Formula & Space group & Method & V/N [Å³ per atom] \\
\hline
tetragonal RhMn3Ti4 & P4/mmm, no. 123 & MACE-MPA-0 (machine-learned potential) & 13.6 \\